First-principles data

We ran DFT-r2SCAN on orthorhombic Sm2SnS5 [Pbam] and found that its mean phonon frequency (Sm) is 108 cm-1, its mean phonon frequency (Sn) is 135 cm-1 and its mean phonon frequency (S) is 236 cm-1.

We ran r²SCAN+rVV10 on PtGe2Te2S2 [C2/m] and found that its mean phonon frequency is 168 cm-1, its Debye temperature of the mean phonon frequency is 323 K, its widest phonon gap is 28 cm-1, its zero point energy is 31.3 meV/atom and its isochoric specific heat at 298 K is 0.248 J/(g K).

We ran r²SCAN+rVV10 on SrCaMgSbAs [Cmc21] and found that its mean phonon frequency (Sr) is 98 cm-1, its mean phonon frequency (Ca) is 172 cm-1, its mean phonon frequency (Mg) is 236 cm-1, its mean phonon frequency (Sb) is 103 cm-1 and its mean phonon frequency (As) is 135 cm-1.

We ran r²SCAN+U on rhombohedral ZnMn2SnO6 [R3] and found that its mean phonon frequency (Zn) is 158 cm-1, its mean phonon frequency (Mn) is 271 cm-1, its mean phonon frequency (Sn) is 206 cm-1 and its mean phonon frequency (O) is 431 cm-1.

We ran DFT-r2SCAN on YF3 [P63/m] and found that its mean phonon frequency (Y) is 201 cm-1 and its mean phonon frequency (F) is 307 cm-1.

We ran DFT-r2SCAN on trigonal YCuZnAs2 [P3m1] and found that its mean phonon frequency (Y) is 137 cm-1, its mean phonon frequency (Cu) is 109 cm-1, its mean phonon frequency (Zn) is 132 cm-1 and its mean phonon frequency (As) is 171 cm-1.

We ran r²SCAN+rVV10 on tetragonal AgMg2InSe4 [I-42m] and found that its mean phonon frequency (Ag) is 73 cm-1, its mean phonon frequency (Mg) is 247 cm-1, its mean phonon frequency (In) is 126 cm-1 and its mean phonon frequency (Se) is 142 cm-1.

When MAX-phase niobium gallium carbide is calculated with DFT-r2SCAN, the mean phonon frequency (Nb) is 209 cm-1, the mean phonon frequency (Ga) is 143 cm-1 and the mean phonon frequency (C) is 593 cm-1.

We ran r²SCAN+U+rVV10 on trigonal FeIrBr6 [P-31c] and found that its mean phonon frequency (Fe) is 172 cm-1, its mean phonon frequency (Ir) is 145 cm-1 and its mean phonon frequency (Br) is 132 cm-1.

We ran DFT-r2SCAN on rhombohedral LaSb5O12 [R-3m] and found that its mean phonon frequency (La) is 123 cm-1, its mean phonon frequency (Sb) is 216 cm-1 and its mean phonon frequency (O) is 446 cm-1.

When orthorhombic YNiSi [Pnma] is calculated with DFT-r2SCAN, the mean phonon frequency (Y) is 150 cm-1, the mean phonon frequency (Ni) is 149 cm-1 and the mean phonon frequency (Si) is 273 cm-1.

We ran DFT-r2SCAN on Co7Ir [Fm-3m] and found that its mean phonon frequency (Co) is 200 cm-1 and its mean phonon frequency (Ir) is 142 cm-1.